Calculated properties

[AM05] RbLi2SbBr6 in R-3, Pb substituting for Sb, 1 in 4 (remark: doubtful: the moment doesn't fit the electron count, so bands are partly filled on this k-mesh): calculated width of the largest electronic gap close to EF = 2.851 eV, calculated energy of the lowest unoccupied state relative to the highest occupied state = 0.000 eV
[hybrid DFT (HSE06)] zinc-blende ZnS in F-43m, Ta substituting for Zn, 1 in 27 (remark: doubtful: the k-mesh, or the interpolation on it, may be too coarse): calculated width of the largest electronic gap close to EF = 1.641 eV, total spin magnetic moment of the cell = 3 Bohr magnetons, maximum site-projected spin moment = 1.128 Bohr magnetons; vs measured: undoped ZnS (sphalerite, F-43m): band gap 3.6 eV
[hybrid DFT (HSE06)] Cd3HgTe4 in Amm2: calculated width of the largest electronic gap close to EF = 0.958 eV, calculated energy of the lowest unoccupied state relative to the highest occupied state = 0.958 eV; vs measured: Cd0.75Hg0.25Te (alloy, F-43m): optical gap 1.15 eV (film, electrodeposited as x = 0.72, annealed at 300 C with Hg loss, optical absorption)
[DFT (r2SCAN)] GaAlBN3 in Cmc21, neutral B interstitial, 24-atom cell: calculated width of the largest electronic gap close to EF = 1.361 eV, calculated energy of the lowest unoccupied state relative to the highest occupied state = 1.024 eV
[DFT (LDA)] Rb4IrO4 in C2/m, neutral missing Rb atom (v(Rb)) (4-fold site), 36-site supercell (remark: doubtful): calculated width of the largest electronic gap close to EF = 0.202 eV
[hybrid DFT (HSE06)] Cs5CuBi2 in R-3m, neutral missing Bi atom (v(Bi)), 32-site supercell: calculated width of the largest electronic gap close to EF = 0.529 eV, calculated energy of the lowest unoccupied state relative to the highest occupied state = 0.354 eV, total spin magnetic moment of the cell = 1 Bohr magnetons, maximum site-projected spin moment = 0.055 Bohr magnetons
[hybrid DFT (HSE06)] Na4HF3 in Pm-3m: calculated width of the largest electronic gap close to EF = 6.797 eV, calculated energy of the lowest unoccupied state relative to the highest occupied state = 6.797 eV
[hybrid DFT (HSE06)] InGa7P6Sb2 in Pm: calculated width of the largest electronic gap close to EF = 1.119 eV, calculated energy of the lowest unoccupied state relative to the highest occupied state = 1.119 eV